Calculations on Na2CoSe2 (Ibam) with r²SCAN yield a heat of formation of -0.91 eV per atom. With r²SCAN+rVV10, we obtain for Y2PdSb2 (P6_3mc) a heat of formation of -1.26 eV per atom. With r²SCAN, we obtain for TiMo2S4 (C2/m) a heat of formation of -1.05 eV per atom. Calculations on RbK2NaBr4 (Cmcm) with r²SCAN+rVV10 yield a heat of formation of -1.88 eV per atom. With r²SCAN, we obtain for YFeCuSi2 (I-4m2) a heat of formation of -0.58 eV per atom. Calculations on ZrCrP (P4/nmm) with r²SCAN yield a heat of formation of -1.00 eV per atom. Calculations on BaMg2PdZn (P4/mmm) with r²SCAN yield a heat of formation of -0.32 eV per atom. Calculations on Cs3Na2NpCl9 (P-3m1) with r²SCAN+rVV10 yield a heat of formation of -2.29 eV per atom. Calculations on NdHoGeCl2 (P3m1) with r²SCAN+rVV10 yield a heat of formation of -1.94 eV per atom. With r²SCAN+rVV10, we obtain for BiSn4Te2Se (P2/m) a heat of formation of -0.19 eV per atom. With r²SCAN+rVV10, we obtain for PbLa3I3 (I4132) a heat of formation of -1.37 eV per atom. With r²SCAN+rVV10, we obtain for K2Pb2SeS2 (C2/m) a heat of formation of -0.87 eV per atom. Calculations on Na3CeAc2S6 (C2/m) with r²SCAN+rVV10 yield a heat of formation of -2.09 eV per atom. With r²SCAN, we obtain for Bi2MoO6 (I-42m) a heat of formation of -1.63 eV per atom. Calculations on Fr2MnTiS4 (Fddd) with r²SCAN+rVV10 yield a heat of formation of -1.49 eV per atom. Calculations on TiVZn6 (P-6m2) with r²SCAN yield a heat of formation of -0.13 eV per atom. With r²SCAN+rVV10, we obtain for HfSeS (C2/m) a heat of formation of -1.66 eV per atom. With r²SCAN+U, we obtain for CoP2O7 (P-1) a heat of formation of -1.90 eV per atom. With r²SCAN, we obtain for Ta4GaAlC2 (P-6m2) a heat of formation of -0.58 eV per atom. Calculations on Ba2Sr5 (C2/c) with r²SCAN yield a heat of formation of -0.05 eV per atom. With r²SCAN+U, we obtain for Ra2FeWO6 (I4/mmm) a heat of formation of -2.59 eV per atom. Calculations on Rh2SbTe (P-6m2) with r²SCAN yield a heat of formation of -0.43 eV per atom. Calculations on PdCu4Au (P2_1/m) with r²SCAN yield a heat of formation of -0.06 eV per atom. With r²SCAN+U, we obtain for CaLa9Cr5Ti5O30 (P1) a heat of formation of -3.37 eV per atom.